r2SCAN gives Hf substituting for Pd (Hf(Pd)) (next to 9 Pd and 5 Ti) in Ti3Pd5 (P4/mmm) (1 out of 20) an energy of substitution of 1.72 eV.
r2SCAN gives Cd substituting for Ta (Cd(Ta)) in C15 TaCr2 (1 out of 8) an energy of substitution of 1.81 eV.
PBEsol gives Cd substituting for Cu in chalcopyrite CuGaSe2 (I-42d) (1 in 10) an energy of substitution of 0.65 eV.
OFR2 predicts that La substituting for Sr (La(Sr)) in SrMg11Pt (C2/m) (1 out of 4) (remark: doubtful: it includes the strain energy of another functional's geometry) has an energy of substitution of -0.43 eV.
r2SCAN predicts that Ta substituting for Sc (Ta(Sc)) in ScAl2 (P63/mmc) (1 out of 12) has an energy of substitution of 0.99 eV.
SevenNet-l3i5 (machine-learned potential) gives As substituting for O (As(O)) in lanthanum yttrium oxide (P-6m2) (1 out of 18) an energy of substitution of 6.09 eV.
MS0 gives Hf substituting for Sc (Hf(Sc)) in ScTiMn4 (F-43m) (1 out of 4) (remark: doubtful: it includes the strain energy of another functional's geometry) an energy of substitution of -0.59 eV.
SOGGA predicts that Pb substituting for Sn (Pb(Sn)) in Au4In2SnSb (I4/mmm) (1 out of 4) (remark: doubtful: it includes the strain energy of another functional's geometry) has an energy of substitution of 0.46 eV.
HSE06 predicts that Mg substituting for Ti (Mg(Ti)) in TiWRu3Co3 (P-4m2) (1 out of 4) has an energy of substitution of 2.46 eV.
HSE06+D3(BJ) predicts that Cu substituting for Pb in BaPb2C2O6F2 (R-3m) (1 in 8) (remark: doubtful: it includes the strain energy of another functional's geometry) has an energy of substitution of 2.65 eV.
r2SCAN predicts that Mo substituting for Sb (Mo(Sb)) in YCd2SbO6 (R3) (1 out of 4) has an energy of substitution of -0.69 eV.
HSE06 gives Ti substituting for Sn (Ti(Sn)) (6-fold site) in tritin tetroxide (P21/c) (1 out of 12) (remark: doubtful: it includes the strain energy of another functional's geometry) an energy of substitution of -4.29 eV.